First-principles data

HSE06 gives Au2Sr5Ge2 (Cmce, No. 64) a theoretical E_gap of 0.0 eV. HSE06 gives VHf3Se8 (R-3m, No. 166) a theoretical E_gap of 0.0 eV. HSE06 gives BeLiRbTe2 (I-4m2, No. 119) a theoretical E_gap of 2.9 eV. HSE06 predicts that DyRbS2 (R-3m, No. 166) (remark: 4f levels left out) has a theoretical E_gap of 3.2 eV. HSE06 gives Rb2SiCl5F (I4mm, No. 107) a theoretical E_gap of 5.0 eV. Experimentally, GaSb0.75As0.25 (alloy, F-43m) has a band gap of 0.68 eV (polycrystal, 300 K, optical). HSE06 gives ordered GaSb0.75As0.25 (P-43m, No. 215) a theoretical E_gap of 0.5 eV. HSE06 predicts that AmLi3P2 (P-3m1, No. 164) has a theoretical E_gap of 0.4 eV. HSE06 gives C15H15ClN4O4 (P-1, No. 2) a theoretical E_gap of 2.2 eV. r²SCAN predicts that IrRhBaO6 (P312, No. 149) has a theoretical E_gap of 0.0 eV. r²SCAN predicts that Ni2CuTe4 (Fd-3m, No. 227) has a theoretical E_gap of 0.0 eV. r²SCAN gives CuPd2Zr2 (P4/mbm, No. 127) a theoretical E_gap of 0.0 eV. HSE06 gives UKRb2Cl8 (P2/m, No. 10) a theoretical E_gap of 2.1 eV.